Computed values

With ωB97M-V//ωB97X-D3(BJ), we obtain for gas-phase elimination of atomic chlorine from WHCl⁺ yielding WH⁺ (remark: not checked against measurements) a dissociation energy at 0 K of 4.19 eV. Calculations on anion dissociation (SiHClBr2⁻ → SiClBr2⁻ + H, gas phase) with ωB97M-V//ωB97X-D3(BJ) (remark: not checked against measurements) yield a dissociation energy at 0 K of 1.48 eV. With ωB97M-V//ωB97X-D3(BJ), we obtain for the gas-phase dissociation TaCl4(OH)⁺ → TaCl4⁺ + OH (remark: not checked against measurements) a dissociation energy at 0 K of 1.51 eV. With ωB97M-V//ωB97X-D3(BJ), we obtain for anion dissociation (MoF3Cl3⁻ → MoF3Cl2⁻ + Cl, gas phase) (remark: not checked against measurements; unsure, as CCSD(T) disagrees) a dissociation energy at 0 K of 2.56 eV. With ωB97M-V//ωB97X-D3(BJ), we obtain for the gas-phase dissociation SbMe2(NHMe)⁻ → SbMe2⁻ + NHMe (remark: not checked against measurements; the ion is at best metastable) a dissociation energy at 0 K of 0.92 eV. With ωB97M-V//ωB97X-D3(BJ), we obtain for the gas-phase dissociation MoCl4(OtBu)⁺ (rearranged) → MoCl3(OtBu)⁺ + Cl (remark: not checked against measurements) a dissociation energy at 0 K of 1.95 eV. Calculations on the gas-phase dissociation Ni(allyl)⁺ → Ni + allyl⁺ with ωB97M-V//ωB97X-D3(BJ) (remark: not checked against measurements; unsure, as CCSD(T) disagrees) yield a dissociation energy at 0 K of 3.29 eV. Calculations on the gas-phase dissociation TeCl(SMe)⁻ → TeCl + SMe⁻ with ωB97M-V//ωB97X-D3(BJ) (remark: not checked against measurements) yield a dissociation energy at 0 K of 2.18 eV.